First-principles data

| Formula | Symmetry | Functional | Result |
|---|---|---|---|
| LiBF4 | I-4 | r²SCAN | max. k_t² 9.2 %; piezoelectric coefficient e$_{33}$ along the direction of its maximum 0.14 C m⁻²; highest e$_{31}$,f of a substrate-clamped film 0.22 C m⁻²; maximum piezoelectric energy-harvesting FOM (e$_{31}$,f)²/(ε_0ε_r) 2.0 GPa; hydrostatic piezoelectric strain constant 0.0 pC/N |
| B$_2$Ba$_3$O$_{12}$Ti$_3$ | P31m, trigonal | r²SCAN | max. k_t² 37.0 %; d$_{33}$,max 47.3 pC/N; piezoelectric coefficient e$_{33}$ along the direction of its maximum 3.75 C m⁻²; highest e$_{31}$,f of a substrate-clamped film 2.57 C m⁻²; maximum piezoelectric voltage constant g$_{33}$ 127.6 mV m/N; maximum piezoelectric energy-harvesting FOM (e$_{31}$,f)²/(ε_0ε_r) 20.5 GPa |
| Ca2ScNbO6 | R3 | r²SCAN | max. k_t² 14.4 %; d$_{33}$,max 18.0 pC/N; piezoelectric coefficient e$_{33}$ along the direction of its maximum 2.87 C m⁻²; highest e$_{31}$,f of a substrate-clamped film 1.14 C m⁻²; maximum piezoelectric voltage constant g$_{33}$ 59.3 mV m/N; maximum piezoelectric energy-harvesting FOM (e$_{31}$,f)²/(ε_0ε_r) 4.5 GPa |
| AsNa$_3$S$_4$ | P$\bar{4}$2$_1$c, tetragonal | r²SCAN | max. k_t² 6.2 %; piezoelectric coefficient e$_{33}$ along the direction of its maximum 0.46 C m⁻²; highest e$_{31}$,f of a substrate-clamped film 0.70 C m⁻²; hydrostatic piezoelectric strain constant 0.0 pC/N |
| F$_6$K$_2$Sn | P31c, trigonal | r²SCAN | max. k_t² 10.9 %; piezoelectric coefficient e$_{33}$ along the direction of its maximum 0.47 C m⁻²; highest e$_{31}$,f of a substrate-clamped film 0.28 C m⁻²; maximum piezoelectric energy-harvesting FOM (e$_{31}$,f)²/(ε_0ε_r) 1.1 GPa; hydrostatic piezoelectric strain constant 30.3 pC/N; lowest eigenvalue of the piezoelectric strain tensor d$_{3jk}$ (field along polar axis 3) 7.8 pC/N |
| BaNbO$_6$V | Pc, monoclinic | r²SCAN | max. k_t² 16.2 %; d$_{33}$,max 33.4 pC/N; piezoelectric coefficient e$_{33}$ along the direction of its maximum 1.58 C m⁻²; highest e$_{31}$,f of a substrate-clamped film 1.69 C m⁻²; maximum piezoelectric voltage constant g$_{33}$ 193.7 mV m/N; maximum piezoelectric energy-harvesting FOM (e$_{31}$,f)²/(ε_0ε_r) 19.8 GPa |
| Li$_3$S$_4$V | I$\bar{4}$2m, tetragonal | r²SCAN | max. k_t² 1.7 %; d$_{33}$,max 10.2 pC/N; piezoelectric coefficient e$_{33}$ along the direction of its maximum 0.26 C m⁻²; highest e$_{31}$,f of a substrate-clamped film 0.33 C m⁻²; maximum piezoelectric voltage constant g$_{33}$ 126.4 mV m/N; maximum piezoelectric energy-harvesting FOM (e$_{31}$,f)²/(ε_0ε_r) 1.4 GPa |
| Be$_3$O$_4$Sr | P$\bar{6}$2c, hexagonal | r²SCAN | max. k_t² 0.0 %; d$_{33}$,max 0.4 pC/N; piezoelectric coefficient e$_{33}$ along the direction of its maximum 0.09 C m⁻²; highest e$_{31}$,f of a substrate-clamped film 0.11 C m⁻²; maximum piezoelectric voltage constant g$_{33}$ 5.8 mV m/N; maximum piezoelectric energy-harvesting FOM (e$_{31}$,f)²/(ε_0ε_r) 0.2 GPa |
| K2Li(SCN)3 | Pna21 | r²SCAN | max. k_t² 0.3 %; d$_{33}$,max 2.7 pC/N; piezoelectric coefficient e$_{33}$ along the direction of its maximum 0.06 C m⁻²; highest e$_{31}$,f of a substrate-clamped film 0.04 C m⁻²; maximum piezoelectric voltage constant g$_{33}$ 59.7 mV m/N; maximum piezoelectric energy-harvesting FOM (e$_{31}$,f)²/(ε_0ε_r) 0.0 GPa |
| CaClPZn | P6$_3$mc, hexagonal | r2SCAN+rVV10 | max. k_t² 6.1 %; d$_{33}$,max 8.2 pC/N; piezoelectric coefficient e$_{33}$ along the direction of its maximum 0.68 C m⁻²; maximum piezoelectric voltage constant g$_{33}$ 82.3 mV m/N; hydrostatic piezoelectric strain constant 10.2 pC/N; highest piezoelectric charge constant in shear 5.1 pC/N |
| CKNO | Ima2, orthorhombic | r2SCAN+rVV10 | max. k_t² 1.0 %; d$_{33}$,max 3.8 pC/N; piezoelectric coefficient e$_{33}$ along the direction of its maximum 0.15 C m⁻²; maximum piezoelectric voltage constant g$_{33}$ 88.2 mV m/N; hydrostatic piezoelectric strain constant 2.0 pC/N; highest piezoelectric charge constant in shear 6.6 pC/N |
| Mg$_2$O$_4$Ti | R3m, rhombohedral | r²SCAN | max. k_t² 1.6 %; d$_{33}$,max 3.7 pC/N; piezoelectric coefficient e$_{33}$ along the direction of its maximum 0.69 C m⁻²; highest e$_{31}$,f of a substrate-clamped film 0.68 C m⁻²; maximum piezoelectric voltage constant g$_{33}$ 33.9 mV m/N; maximum piezoelectric energy-harvesting FOM (e$_{31}$,f)²/(ε_0ε_r) 5.2 GPa |
| BaI$_2$ | P$\bar{6}$2m, hexagonal | r²SCAN | max. k_t² 6.8 %; d$_{33}$,max 34.8 pC/N; piezoelectric coefficient e$_{33}$ along the direction of its maximum 0.52 C m⁻²; highest e$_{31}$,f of a substrate-clamped film 0.83 C m⁻²; maximum piezoelectric voltage constant g$_{33}$ 251.3 mV m/N; maximum piezoelectric energy-harvesting FOM (e$_{31}$,f)²/(ε_0ε_r) 6.3 GPa |
| defect chalcopyrite Al$_2$HgS$_4$ | - | r²SCAN | max. k_t² 2.3 %; d$_{33}$,max 7.0 pC/N; piezoelectric coefficient e$_{33}$ along the direction of its maximum 0.42 C m⁻²; highest e$_{31}$,f of a substrate-clamped film 0.42 C m⁻²; maximum piezoelectric voltage constant g$_{33}$ 76.0 mV m/N; maximum piezoelectric energy-harvesting FOM (e$_{31}$,f)²/(ε_0ε_r) 1.9 GPa |
| Br$_2$Sr | Pca2$_1$, orthorhombic | r²SCAN | max. k_t² 8.1 %; d$_{33}$,max 13.1 pC/N; piezoelectric coefficient e$_{33}$ along the direction of its maximum 0.50 C m⁻²; highest e$_{31}$,f of a substrate-clamped film 0.17 C m⁻²; maximum piezoelectric voltage constant g$_{33}$ 165.2 mV m/N; maximum piezoelectric energy-harvesting FOM (e$_{31}$,f)²/(ε_0ε_r) 0.4 GPa |
| BCl$_3$H$_4$Li$_4$ | Cc, monoclinic | r²SCAN | max. k_t² 4.4 %; d$_{33}$,max 18.2 pC/N; piezoelectric coefficient e$_{33}$ along the direction of its maximum 0.28 C m⁻²; highest e$_{31}$,f of a substrate-clamped film 0.38 C m⁻²; maximum piezoelectric voltage constant g$_{33}$ 281.0 mV m/N; maximum piezoelectric energy-harvesting FOM (e$_{31}$,f)²/(ε_0ε_r) 2.4 GPa |
| Li$_2$O$_4$SrTi | I$\bar{4}$2m, tetragonal | r²SCAN | max. k_t² 4.1 %; d$_{33}$,max 9.3 pC/N; piezoelectric coefficient e$_{33}$ along the direction of its maximum 0.69 C m⁻²; highest e$_{31}$,f of a substrate-clamped film 1.15 C m⁻²; maximum piezoelectric voltage constant g$_{33}$ 97.8 mV m/N; maximum piezoelectric energy-harvesting FOM (e$_{31}$,f)²/(ε_0ε_r) 13.8 GPa |
| HMgP | C2, monoclinic | r²SCAN | max. k_t² 0.7 %; d$_{33}$,max 2.7 pC/N; piezoelectric coefficient e$_{33}$ along the direction of its maximum 0.18 C m⁻²; highest e$_{31}$,f of a substrate-clamped film 0.37 C m⁻²; maximum piezoelectric voltage constant g$_{33}$ 35.9 mV m/N; maximum piezoelectric energy-harvesting FOM (e$_{31}$,f)²/(ε_0ε_r) 1.6 GPa |
| GeNa$_2$O$_3$ | Cmc2$_1$, orthorhombic | r²SCAN | max. k_t² 12.8 %; d$_{33}$,max 14.3 pC/N; piezoelectric coefficient e$_{33}$ along the direction of its maximum 0.92 C m⁻²; highest e$_{31}$,f of a substrate-clamped film 0.64 C m⁻²; maximum piezoelectric voltage constant g$_{33}$ 176.6 mV m/N; maximum piezoelectric energy-harvesting FOM (e$_{31}$,f)²/(ε_0ε_r) 5.4 GPa |
| NaO$_3$RbSi | P2$_1$, monoclinic | r²SCAN | max. k_t² 1.3 %; d$_{33}$,max 6.4 pC/N; piezoelectric coefficient e$_{33}$ along the direction of its maximum 0.34 C m⁻²; highest e$_{31}$,f of a substrate-clamped film 0.51 C m⁻²; maximum piezoelectric voltage constant g$_{33}$ 70.8 mV m/N; maximum piezoelectric energy-harvesting FOM (e$_{31}$,f)²/(ε_0ε_r) 3.0 GPa |
| hexagonal BaBr$_2$ | P$\bar{6}$2m, hexagonal | r2SCAN+rVV10 | max. k_t² 3.7 %; d$_{33}$,max 15.8 pC/N; piezoelectric coefficient e$_{33}$ along the direction of its maximum 0.41 C m⁻²; maximum piezoelectric voltage constant g$_{33}$ 165.8 mV m/N; hydrostatic piezoelectric strain constant 0.0 pC/N; highest piezoelectric charge constant in shear 31.7 pC/N |
| rhombohedral CsF$_3$Pb | - | r²SCAN | max. k_t² 12.6 %; piezoelectric coefficient e$_{33}$ along the direction of its maximum 0.89 C m⁻²; highest e$_{31}$,f of a substrate-clamped film 1.06 C m⁻²; maximum piezoelectric energy-harvesting FOM (e$_{31}$,f)²/(ε_0ε_r) 7.8 GPa; hydrostatic piezoelectric strain constant 9.3 pC/N; lowest eigenvalue of the piezoelectric strain tensor d$_{3jk}$ (field along polar axis 3) -9.4 pC/N |
| Ba$_3$F$_2$N$_2$Sr | Cm, monoclinic | r²SCAN | max. k_t² 12.0 %; d$_{33}$,max 53.2 pC/N; piezoelectric coefficient e$_{33}$ along the direction of its maximum 1.93 C m⁻²; highest e$_{31}$,f of a substrate-clamped film 2.03 C m⁻²; maximum piezoelectric voltage constant g$_{33}$ 120.6 mV m/N; maximum piezoelectric energy-harvesting FOM (e$_{31}$,f)²/(ε_0ε_r) 9.6 GPa |
| rhombohedral IKO$_3$ | R3m, rhombohedral | r²SCAN | max. k_t² 52.9 %; d$_{33}$,max 63.4 pC/N; piezoelectric coefficient e$_{33}$ along the direction of its maximum 1.51 C m⁻²; highest e$_{31}$,f of a substrate-clamped film 0.40 C m⁻²; maximum piezoelectric voltage constant g$_{33}$ 419.0 mV m/N; maximum piezoelectric energy-harvesting FOM (e$_{31}$,f)²/(ε_0ε_r) 1.1 GPa |